Computed values

[DFT-HSE06] tetragonal (P42/nmc) ZrO2 with Mo on 6.25% of the cation sites and compensating vacancies on 3.12% of the cation sites, stress-free, one quasi-random Zr29Mo2O64 cell (remark: not checked against measurements; the tetragonal cell is distorted, and is tetragonal only on average): shortest lattice parameter of the pseudocubic cell = 5.076 angstrom, intermediate pseudocubic lattice parameter = 5.097 angstrom, longest pseudocubic lattice constant = 5.223 angstrom
[DFT-r2SCAN] P21/c monoclinic phase of ZrO2 with Ba dopants at 6.25% of cation sites and charge-neutralizing O vacancies at 3.12% of sites, Zr30Ba2O62 SQS supercell, one configuration, matched to the polar phase's (001) plane at 0% biaxial strain, own lowest-energy orientation (remark: not checked against measurements): shortest lattice parameter of the pseudocubic cell = 5.072 angstrom, intermediate pseudocubic lattice parameter = 5.329 angstrom, longest pseudocubic lattice constant = 5.331 angstrom
[r2SCAN+rVV10] Pbcn-phase Hf0.5Zr0.5O2 with Sc and Ta substituting 6.25% and 6.25% of the cations, respectively, unstressed, disorder represented by a single Hf14Zr14Sc2Ta2O64 quasirandom cell (remark: not checked against measurements): shortest lattice parameter of the pseudocubic cell = 4.926 angstrom, intermediate pseudocubic lattice parameter = 5.199 angstrom, longest pseudocubic lattice constant = 5.695 angstrom
[DFT-PBEsol] antipolar orthorhombic (Pbca) Hf0.5Zr0.5O2 with Ca on 3.12% of the cation sites, compensating vacancies on 1.56% of the O sites and uncompensated vacancies on 1.56% of the O sites, stress-free, one quasi-random Zr16Hf15CaO62 cell (remark: not checked against measurements): shortest lattice parameter of the pseudocubic cell = 5.013 angstrom, intermediate pseudocubic lattice parameter = 5.081 angstrom, longest pseudocubic lattice constant = 5.236 angstrom
[DFT-r2SCAN] monoclinic P21/c phase of HfO2 with 3.12% uncompensated vacancies on the O sublattice, fully relaxed Hf32O62 supercell (remark: not checked against measurements): shortest lattice parameter of the pseudocubic cell = 5.109 angstrom, intermediate pseudocubic lattice parameter = 5.178 angstrom, longest pseudocubic lattice constant = 5.286 angstrom
[DFT-r2SCAN] antipolar orthorhombic (Pbca) HfO2 doped with 9.38 cat.% Mn, charge-compensated by oxygen vacancies on 4.69% of the O sites, unstressed, disorder represented by a single Hf29Mn3O61 quasirandom cell (remark: not checked against measurements): shortest lattice parameter of the pseudocubic cell = 5.027 angstrom, intermediate pseudocubic lattice parameter = 5.089 angstrom, longest pseudocubic lattice constant = 5.182 angstrom
[r2SCAN+rVV10] tetragonal (P42/nmc) HfO2:Al with Al at a cation-site fraction of 6.25% and compensating V_O at an O-site fraction of 1.56%, Hf30Al2O63 SQS supercell, one configuration, matched to the polar phase's (001) plane at -1% biaxial strain, own lowest-energy orientation (remark: not checked against measurements; the tetragonal cell is distorted, and is tetragonal only on average): shortest lattice parameter of the pseudocubic cell = 4.948 angstrom, intermediate pseudocubic lattice parameter = 5.082 angstrom, longest pseudocubic lattice constant = 5.171 angstrom
[DFT-r2SCAN] antipolar orthorhombic (Pbca) HfO2 with Si on 6.25% of the cation sites, clamped to the polar phase's (001) plane at +1% biaxial strain, in its own lowest orientation, one quasi-random Hf30Si2O64 cell (remark: not checked against measurements): shortest lattice parameter of the pseudocubic cell = 4.942 angstrom, intermediate pseudocubic lattice parameter = 5.047 angstrom, longest pseudocubic lattice constant = 5.351 angstrom
[DFT-PBEsol] P21/c monoclinic phase of HfO2 with Er dopants at 6.25% of cation sites and charge-neutralizing O vacancies at 1.56% of sites, Hf30Er2O63 SQS supercell, one configuration, matched to the polar phase's (001) plane at +2% biaxial strain, own lowest-energy orientation (remark: not checked against measurements): shortest lattice parameter of the pseudocubic cell = 5.132 angstrom, intermediate pseudocubic lattice parameter = 5.143 angstrom, longest pseudocubic lattice constant = 5.345 angstrom
[DFT (LDA)] Pca2₁ HfO2 with 6.25% Ce on the cation sites, Hf30Ce2O64 SQS supercell, one configuration, matched to the polar phase's (001) plane at +2% biaxial strain, own lowest-energy orientation (remark: not checked against measurements): shortest lattice parameter of the pseudocubic cell = 4.939 angstrom, intermediate pseudocubic lattice parameter = 5.106 angstrom, longest pseudocubic lattice constant = 5.304 angstrom
[DFT-r2SCAN] Ti-doped monoclinic Hf0.5Zr0.5O2 (P21/c) with 6.25% of cation sites substituted, Hf15Zr15Ti2O64 SQS supercell, one configuration, matched to the polar phase's (111) plane at 0% biaxial strain, own lowest-energy orientation (remark: not checked against measurements; the monoclinic phase is strongly distorted): shortest lattice parameter of the pseudocubic cell = 5.068 angstrom, intermediate pseudocubic lattice parameter = 5.174 angstrom, longest pseudocubic lattice constant = 5.409 angstrom
[r2SCAN+rVV10] P21/c monoclinic phase of Hf0.5Zr0.5O2 with La dopants at 6.25% of cation sites and charge-neutralizing O vacancies at 1.56% of sites, Hf15Zr15La2O63 SQS supercell, one configuration, matched to the polar phase's (111) plane at +2% biaxial strain, own lowest-energy orientation (remark: not checked against measurements): shortest lattice parameter of the pseudocubic cell = 4.993 angstrom, intermediate pseudocubic lattice parameter = 5.150 angstrom, longest pseudocubic lattice constant = 5.342 angstrom
[r2SCAN+rVV10] non-polar orthorhombic HfO2 (space group Pbcn) doped with 6.25 cat.% Ti, Hf30Ti2O64 SQS supercell, one configuration, matched to the polar phase's (001) plane at -2% biaxial strain, own lowest-energy orientation (remark: not checked against measurements): shortest lattice parameter of the pseudocubic cell = 4.899 angstrom, intermediate pseudocubic lattice parameter = 5.118 angstrom, longest pseudocubic lattice constant = 5.706 angstrom
[DFT-r2SCAN] P21/c monoclinic HfO2 doped with Si on 12.5% of cation sites, dopants filling adjacent cation planes in turn, planes normal to b of the polar phase, fully relaxed Hf28Si4O64 supercell (remark: not checked against measurements; the monoclinic phase is strongly distorted): shortest lattice parameter of the pseudocubic cell = 5.010 angstrom, intermediate pseudocubic lattice parameter = 5.080 angstrom, longest pseudocubic lattice constant = 5.350 angstrom
[DFT (LDA)] P21/c monoclinic phase of ZrO2 with Ba dopants at 6.25% of cation sites and charge-neutralizing O vacancies at 3.12% of sites, unstressed, disorder represented by a single Zr30Ba2O62 quasirandom cell (remark: not checked against measurements): shortest lattice parameter of the pseudocubic cell = 5.067 angstrom, intermediate pseudocubic lattice parameter = 5.239 angstrom, longest pseudocubic lattice constant = 5.245 angstrom
[r2SCAN+rVV10] tetragonal Hf0.5Zr0.5O2:Si (P42/nmc, Si at 6.25% of cations), Hf15Zr15Si2O64 SQS supercell, one configuration, matched to the polar phase's (001) plane at 0% biaxial strain, own lowest-energy orientation (remark: not checked against measurements; the tetragonal cell is distorted, and is tetragonal only on average): shortest lattice parameter of the pseudocubic cell = 5.023 angstrom, intermediate pseudocubic lattice parameter = 5.043 angstrom, longest pseudocubic lattice constant = 5.294 angstrom
[r2SCAN+rVV10] monoclinic ZrO2 (P21/c) alloyed with Sc and V at 6.25% and 6.25% of the metal sites, respectively, unstressed, disorder represented by a single Zr28Sc2V2O64 quasirandom cell (remark: not checked against measurements): shortest lattice parameter of the pseudocubic cell = 5.105 angstrom, intermediate pseudocubic lattice parameter = 5.182 angstrom, longest pseudocubic lattice constant = 5.327 angstrom
[DFT-PBEsol] antipolar orthorhombic HfO2 (Pbca) with 3.12% of the cations replaced by Nb and 1.56% of the anions by N, unstressed, disorder represented by a single Hf31NbO63N quasirandom cell (remark: not checked against measurements): shortest lattice parameter of the pseudocubic cell = 4.987 angstrom, intermediate pseudocubic lattice parameter = 5.043 angstrom, longest pseudocubic lattice constant = 5.217 angstrom
[DFT (LDA)] monoclinic (P21/c) HfO2 with Mg on 6.25% of the cation sites and compensating vacancies on 3.12% of the O sites, clamped to the polar phase's (111) plane at 0% biaxial strain, in its own lowest orientation, one quasi-random Hf30Mg2O62 cell (remark: not checked against measurements; the monoclinic phase is strongly distorted): shortest lattice parameter of the pseudocubic cell = 5.021 angstrom, intermediate pseudocubic lattice parameter = 5.080 angstrom, longest pseudocubic lattice constant = 5.243 angstrom
[DFT-PBEsol] tetragonal (P42/nmc) ZrO2:Ga with Ga at a cation-site fraction of 6.25% and compensating V_O at an O-site fraction of 1.56%, unstressed, disorder represented by a single Zr30Ga2O63 quasirandom cell (remark: not checked against measurements): shortest lattice parameter of the pseudocubic cell = 5.058 angstrom, intermediate pseudocubic lattice parameter = 5.061 angstrom, longest pseudocubic lattice constant = 5.167 angstrom
[DFT (LDA)] P21/c monoclinic phase of Hf0.5Zr0.5O2 with Y dopants at 6.25% of cation sites and charge-neutralizing O vacancies at 1.56% of sites, Hf15Zr15Y2O63 SQS supercell, one configuration, matched to the polar phase's (001) plane at +3% biaxial strain, own lowest-energy orientation (remark: not checked against measurements): shortest lattice parameter of the pseudocubic cell = 5.077 angstrom, intermediate pseudocubic lattice parameter = 5.163 angstrom, longest pseudocubic lattice constant = 5.363 angstrom
[DFT-HSE06] tetragonal (P42/nmc) HfO2:Sr with Sr at a cation-site fraction of 9.38% and compensating V_O at an O-site fraction of 4.69%, unstressed, disorder represented by a single Hf29Sr3O61 quasirandom cell (remark: not checked against measurements; the tetragonal cell is distorted, and is tetragonal only on average): shortest lattice parameter of the pseudocubic cell = 5.120 angstrom, intermediate pseudocubic lattice parameter = 5.132 angstrom, longest pseudocubic lattice constant = 5.170 angstrom
[DFT (LDA)] P21/c monoclinic phase of Hf0.5Zr0.5O2 with In dopants at 12.5% of cation sites and charge-neutralizing O vacancies at 3.12% of sites, unstressed, disorder represented by a single Hf14Zr14In4O62 quasirandom cell (remark: not checked against measurements): shortest lattice parameter of the pseudocubic cell = 5.103 angstrom, intermediate pseudocubic lattice parameter = 5.144 angstrom, longest pseudocubic lattice constant = 5.258 angstrom
[DFT (LDA)] ZrO2 in the antipolar Pbca phase with Ta substituting on 12.5% of cation sites and cation vacancies on 3.12% of cation sites compensating the charge, unstressed, disorder represented by a single Zr27Ta4O64 quasirandom cell (remark: not checked against measurements): shortest lattice parameter of the pseudocubic cell = 4.958 angstrom, intermediate pseudocubic lattice parameter = 5.018 angstrom, longest pseudocubic lattice constant = 5.191 angstrom